bixbyite indium sesquioxide, pair made of a F atom occupying an O lattice site and a N atom occupying an O lattice site, in its lowest form at each charge by DD-r2SCAN (remark: its two charges lie on unlike sites or axes; not checked against measurements) => (0/1+) thermodynamic transition level above the valence band edge 1.97 eV, dε(+1/0)/dP, referenced to the VBM -4 meV/GPa, pressure coefficient of the energy separation from the (+1/0) level up to the CBM 39 meV/GPa
hafnium dioxide (HfO2) in Pca2_1, As atom occupying an O lattice site, on the 4a site with 3 Hf + 1 O neighbours at a mean 2.21 Å by r2SCAN with HSE06 band edges (remark: an unsure finite-size correction; the host's gap may be too narrow; this method missed its lab check) => (3+/5+) thermodynamic transition level above the valence band edge 2.17 eV, (3+/5+) thermodynamic transition level below the conduction band edge 3.92 eV
α-quartz germanium oxide, F at an interstitial site by G₀W₀@r2SCAN + r2SCAN relaxation energies (remark: a lower state may be missing; the host's gap may be too narrow; the carriers probably lie mostly on the host's atoms; not converged with the cell's size; not checked against measurements) => (0/1+) thermodynamic transition level above the valence band edge 2.69 eV, (1-/0) thermodynamic transition level above the valence band edge 2.32 eV
2H-tungsten(IV) selenide, Ba atom occupying a W lattice site by DD-RSH-CAM => (2-/1-) thermodynamic transition level above the valence band edge 1.05 eV, (2-/1-) thermodynamic transition level below the conduction band edge 0.46 eV
Mo adatom on free-standing monolayer h-BN by HSE06 (remark: such values missed their lab check) => (0/1+) thermodynamic transition level above the valence band edge 1.49 eV, vacuum-aligned ε(+1/0) -5.08 eV
disilicon dinitride oxide (Si2N2O) in Cmc2_1, Al atom occupying a Si lattice site, in its lowest form at each charge by DD-r2SCAN (remark: not checked against measurements) => (1-/0) thermodynamic transition level above the valence band edge 1.68 eV, dε(0/-1)/dP, referenced to the VBM 13 meV/GPa, pressure coefficient of the energy separation from the (0/-1) level up to the CBM 50 meV/GPa
β-carborundum, Cl atom occupying a C lattice site by DD-RSH-CAM + a hydrogenic model with r2SCAN's band mass => (0/1+) thermodynamic transition level above the valence band edge 2.40 eV, (0/1+) thermodynamic transition level below the conduction band edge 0.04 eV
t-zirconium oxide, As atom occupying an O lattice site by G₀W₀@r2SCAN + r2SCAN relaxation energies (remark: an unsure finite-size correction; the host's gap may be too narrow; not converged with the cell's size; not checked against measurements) => (1+/5+) thermodynamic transition level above the valence band edge 3.40 eV
hafnium zirconate (HfZrO4) in P-1, Li at an interstitial site, an ordered alloy by HSE06 (remark: a lower state may be missing; the carriers may be the host's own; the host's gap may be too narrow; this method missed its lab check) => (0/1+) thermodynamic transition level above the valence band edge 5.17 eV, (0/1+) thermodynamic transition level below the conduction band edge 0.28 eV
diamond cubic elemental silicon in Fd-3m, substitutional Zn, in its lowest form at each charge by HSE06 (remark: the spin is unsure) => (1-/0) thermodynamic transition level above the valence band edge 0.32 eV, dε(0/-1)/dP, referenced to the VBM -5 meV/GPa, pressure coefficient of the energy separation from the (0/-1) level up to the CBM -13 meV/GPa [experiment: Si (Fd-3m): defect level above the valence band = 0.31 eV (for Zn, acceptor, 0/- level)]
zinc-blende InAs in F-43m, interstitial Zn by DD-RSH-CAM + a hydrogenic model with r2SCAN's band mass (remark: a lower state may be missing; spin-orbit coupling matters here, and is left out; this method missed its lab check) => (1+/2+) thermodynamic transition level above the valence band edge 0.52 eV, (1+/2+) thermodynamic transition level below the conduction band edge 0.01 eV, (0/1+) thermodynamic transition level above the valence band edge 0.53 eV, (0/1+) thermodynamic transition level below the conduction band edge 0.00 eV
β-trisilicon tetranitride, S atom occupying a N lattice site, on the N site with 3 Si neighbours at a mean 1.74 Å, net spin 0 μB at charge -1 and 1 μB at charge -2, in a metastable form at charge -1 by DD-r2SCAN (remark: it has rearranged away from the named sites; one charge is never the lowest (negative U)) => (2-/1-) thermodynamic transition level above the valence band edge 4.92 eV, (2-/1-) thermodynamic transition level below the conduction band edge 2.03 eV
wurtzite beryllium monoxide, Co atom occupying a Be lattice site by G₀W₀@r2SCAN + r2SCAN relaxation energies (remark: less sure for a partly filled d or f shell; an unsure finite-size correction; the host's gap may be too narrow; not converged with the cell's size; not checked against measurements) => (3-/2-) thermodynamic transition level above the valence band edge 9.91 eV
wurtzite GaN in P63mc, Cd on Ga's site next to a vacancy of N, net spin 0 μB at charge +2 and 1 μB at charge +1 by r2SCAN (remark: one charge is never the lowest (negative U); this method missed its lab check) => (1+/2+) thermodynamic transition level above the valence band edge 0.06 eV, (1+/2+) thermodynamic transition level below the conduction band edge 2.30 eV
an adatom of K on free-standing monolayer 1T-HfS2 by r2SCAN+rVV10 with spin–orbit coupling (remark: a shallow level, mostly set by the cell's size; depends on the cell's size; such values missed their lab check) => (0/1+) thermodynamic transition level above the valence band edge 1.35 eV, (0/1+) thermodynamic transition level below the conduction band edge 0.22 eV, vacuum-aligned ε(+1/0) -5.29 eV
alpha-aluminium oxide, Rh atom occupying an Al lattice site, net spin 0 μB at charge 0 and 1 μB at charge -1 by HISS (remark: this method missed its lab check) => (1-/0) thermodynamic transition level above the valence band edge 5.81 eV, (1-/0) thermodynamic transition level below the conduction band edge 3.63 eV
alpha-arsenic(III) telluride, Mg at an interstitial site by HSE06 (remark: a lower state may be missing; the guest may have taken a host atom's site; spin-orbit coupling matters here, and is left out; this method missed its lab check) => (0/2+) thermodynamic transition level above the valence band edge 0.68 eV, (0/2+) thermodynamic transition level below the conduction band edge 0.09 eV
ZnInGaO4 in R3m, Pt on Ga's site by r2SCAN with HSE06 band edges (remark: spin-orbit coupling matters here, and is left out; less sure for a partly filled d or f shell; the host's gap may be too narrow) => (0/1+) thermodynamic transition level above the valence band edge 1.13 eV, (0/1+) thermodynamic transition level below the conduction band edge 1.89 eV, (1-/0) thermodynamic transition level above the valence band edge 2.14 eV, (1-/0) thermodynamic transition level below the conduction band edge 0.88 eV
zinc-blende GeSi, Co atom occupying a Si lattice site by G₀W₀@r2SCAN + r2SCAN relaxation energies (remark: less sure for a partly filled d or f shell; a charge may not be stable; not converged with the cell's size; not checked against measurements) => (0/1+) thermodynamic transition level above the valence band edge 0.25 eV
tausonite (strontium titanium oxide), Al at an interstitial site by DD-RSH-CAM + a hydrogenic model with r2SCAN's band mass (remark: a lower state may be missing; this method missed its lab check) => (2+/3+) thermodynamic transition level above the valence band edge 4.27 eV, (2+/3+) thermodynamic transition level below the conduction band edge 0.00 eV, (1+/2+) thermodynamic transition level above the valence band edge 4.27 eV, (1+/2+) thermodynamic transition level below the conduction band edge 0.00 eV, (0/1+) thermodynamic transition level above the valence band edge 4.27 eV, (0/1+) thermodynamic transition level below the conduction band edge 0.00 eV
α-quartz silicon(IV) oxide, Ir atom occupying a Si lattice site, net spin 2 μB at charge +1 and 3 μB at charge 0, in a metastable form at charge +1 by HSE06 => (0/1+) thermodynamic transition level above the valence band edge 1.78 eV, (0/1+) thermodynamic transition level below the conduction band edge 6.04 eV
zircon (ZrSiO4), Y atom occupying a Zr lattice site by HSE06 (remark: a lower state may be missing; the host's gap may be too narrow; not checked against measurements) => (1-/1+) thermodynamic transition level above the valence band edge 0.40 eV, (1-/1+) thermodynamic transition level below the conduction band edge 6.05 eV
normal spinel magnesium aluminium oxide, N atom occupying an O lattice site by HSE06 (remark: the carriers may be the host's own; a charge may not be stable; the host's gap may be too narrow; not checked against measurements) => (3+/4+) thermodynamic transition level above the valence band edge 0.76 eV, (3+/4+) thermodynamic transition level below the conduction band edge 6.42 eV, (2+/3+) thermodynamic transition level above the valence band edge 1.00 eV, (2+/3+) thermodynamic transition level below the conduction band edge 6.18 eV
a vacancy of Hf in free-standing monolayer 1T-HfSe2 by rev-vdW-DF2 (remark: a carrier spreads over the cell; one charge is never the lowest in HSE06 (negative U); such values missed their lab check) => (1-/0) thermodynamic transition level above the valence band edge 0.49 eV, (1-/0) thermodynamic transition level below the conduction band edge 0.08 eV, vacuum-aligned ε(0/-1) -5.21 eV, (2-/1-) thermodynamic transition level above the valence band edge 0.49 eV, (2-/1-) thermodynamic transition level below the conduction band edge 0.08 eV, vacuum-aligned ε(-1/-2) -5.20 eV
an extra In atom in amorphous SiOCN with 11% H, mean over cells' lowest sites by r2SCAN (remark: not checked against measurements; the glass is a bond-switching model; charge or spin leaves the guest in some cells; inside a band) => (2+/3+) thermodynamic transition level above the valence band edge -0.93 eV, (1+/2+) thermodynamic transition level above the valence band edge -0.49 eV
an adatom of H on free-standing monolayer 2H-MoSe2 by HSE06 (remark: the same atoms are lower as another defect; such values missed their lab check) => (0/1+) thermodynamic transition level above the valence band edge 0.91 eV, (0/1+) thermodynamic transition level below the conduction band edge 1.07 eV, vacuum-aligned ε(+1/0) -4.81 eV, (1-/0) thermodynamic transition level above the valence band edge 1.76 eV, (1-/0) thermodynamic transition level below the conduction band edge 0.21 eV, vacuum-aligned ε(0/-1) -3.96 eV
cubic cerium(IV) oxide, Ge atom occupying a Ce lattice site by HSE06 (remark: r2SCAN misplaces the host's 4f levels; the host's gap may be too narrow) => (3+/4+) thermodynamic transition level above the valence band edge 0.79 eV, (3+/4+) thermodynamic transition level below the conduction band edge 2.84 eV, (2+/3+) thermodynamic transition level above the valence band edge 1.20 eV, (2+/3+) thermodynamic transition level below the conduction band edge 2.43 eV, (0/2+) thermodynamic transition level above the valence band edge 1.46 eV, (0/2+) thermodynamic transition level below the conduction band edge 2.17 eV
paratellurite (tellurium(IV) oxide), Nb atom occupying a Te lattice site by r2SCAN with HSE06 band edges (remark: less sure for a partly filled d or f shell; the host's gap may be too narrow; this method missed its lab check) => (1-/1+) thermodynamic transition level above the valence band edge 2.64 eV, (1-/1+) thermodynamic transition level below the conduction band edge 1.52 eV
tungstenite (tungsten(IV) sulfide) in P6_3/mmc, Li at an interstitial site by DD-RSH-CAM + a hydrogenic model with r2SCAN's band mass (remark: a lower state may be missing; this method missed its lab check) => (0/1+) thermodynamic transition level above the valence band edge 1.54 eV, (0/1+) thermodynamic transition level below the conduction band edge 0.08 eV
yttrium aluminum garnet (Y3Al5O12), Mo atom occupying an Y lattice site by r2SCAN with HSE06 band edges (remark: less sure for a partly filled d or f shell; the host's gap may be too narrow) => (1+/2+) thermodynamic transition level above the valence band edge 2.20 eV, (1+/2+) thermodynamic transition level below the conduction band edge 4.05 eV, (0/1+) thermodynamic transition level above the valence band edge 4.03 eV, (0/1+) thermodynamic transition level below the conduction band edge 2.22 eV, (1-/0) thermodynamic transition level above the valence band edge 5.61 eV, (1-/0) thermodynamic transition level below the conduction band edge 0.64 eV
zinc-blende indium monophosphide in F-43m, Li atom occupying an In lattice site, net spin 0 μB at charge 0 and 1 μB at charge -1 by HSE06 => (1-/0) thermodynamic transition level above the valence band edge 0.06 eV, (1-/0) thermodynamic transition level below the conduction band edge 1.28 eV
ScAl7N8 in Cm, As at an interstitial site, an ordered alloy by r2SCAN with HSE06 band edges (remark: a lower state may be missing; the guest may have taken a host atom's site; the host's gap may be too narrow) => (3-/1-) thermodynamic transition level above the valence band edge 4.81 eV, (3-/1-) thermodynamic transition level below the conduction band edge 0.54 eV